First-principles data

[PET-OMAD-S (machine-learned potential)] orthorhombic Mo5WNb (space group Fmm2), +0.8% uniaxial strain along [001]: volume = 15.7 Å³ per atom
[PW91] trigonal GaBAs2 (space group P3m1): volume = 18.7 Å³ per atom
[rev-vdW-DF2] orthorhombic Sn2SSe (space group Pmc21): volume = 26.0 Å³ per atom
[rigid-ion Morse (force field)] rhombohedral ZrAl2BaO6 (space group R32), at 2 GPa: volume = 10.8 Å³ per atom